Calculated properties

Calculations on Sb₂TeSe₂ (0001) [R-3m] with RPBE yield a RPBE adsorption energy of H of 1.04 eV. With r2SCAN+rVV10, we obtain for La₃GaO₆ [Cmc2₁] a DOS effective mass of electrons mde of 0.67 m_e, a valence-band DOS effective mass of 8.26 m_e, a smallest splitting between the lowest and next conduction bands near the conduction band minimum of 0.57 eV, a smallest principal value of the conduction-band effective mass tensor of 0.61 m_e, an electron effective mass in the heaviest direction of 0.83 m_e and a splitting between the spin-up and spin-down conduction band minima of 0.00 eV. With r2SCAN+rVV10, we obtain for the (110) surface of CoNbO4 [C2/m] an electron affinity Eea calculated with a semilocal XC functional of 5.24 eV and an ionisation potential from a semi-local functional of 6.40 eV. Calculations on Rh₂ZrGa (112) [I4/mmm] with the study of adsorption in HSE06+D4 (starting from r2SCAN's structures) yield a HSE06+D4 adsorption energy of hydrogen of -0.74 eV, a HSE06+D4 adsorption energy of sulfur of -2.28 eV and a HSE06+D4 adsorption energy difference (H minus S) of 1.54 eV.